Computed values

Sr2Pt5Ga4 in Fmmm | r2SCAN | bulk modulus B: 111 GPa
Mg2Zn2Ga7 in C2/m | r2SCAN | bulk modulus B: 57 GPa
CaPd4In2Al in R-3m | r2SCAN | bulk modulus B: 74 GPa
Ba3(CN2)2 in Immm | r2SCAN | bulk modulus B: 43 GPa
ZnSc2Te4 spinel | r2SCAN+rVV10 | bulk modulus B: 54 GPa
CaPtGa in P-62m | r2SCAN | bulk modulus B: 89 GPa
Zn4B6O12S in I-43m | r2SCAN | bulk modulus B: 192 GPa
Ta2Nb5Mo4 in C2/m | r2SCAN | bulk modulus B: 213 GPa
Y4CoZn in C2/c | r2SCAN | bulk modulus B: 50 GPa
potassium tetrathiophosphate (K3PS4) in Pnma | r2SCAN+rVV10 | bulk modulus B: 22 GPa
Y2Ni2Zn3 in C2/m | r2SCAN | bulk modulus B: 95 GPa
Ca2AuBi in Fm-3m | r2SCAN+rVV10 | bulk modulus B: 48 GPa
As2TeSe2 in R3m | r2SCAN+rVV10 | bulk modulus B: 40 GPa
Y2Cr2C3 in C2/m | r2SCAN | bulk modulus B: 154 GPa
Sc10Sb3Te3 in P-62m | r2SCAN | bulk modulus B: 77 GPa
SrAl2TeO6 in C2/c | r2SCAN | bulk modulus B: 76 GPa
Ag2BiAlS4 in Pmn2_1 | r2SCAN | bulk modulus B: 47 GPa
YNi3Rh2 in Cmmm | r2SCAN | bulk modulus B: 184 GPa
SrZn2GaAl in I4mm | r2SCAN | bulk modulus B: 59 GPa
Mg4GeS6 in Cc | r2SCAN | bulk modulus B: 39 GPa
CaIrAl in Pbcm | r2SCAN | bulk modulus B: 85 GPa
YScMn2Si2 in P4mm | r2SCAN | bulk modulus B: 89 GPa
V2MoSi in Ama2 | r2SCAN | bulk modulus B: 229 GPa
Y4Si3 in I-43d | r2SCAN | bulk modulus B: 73 GPa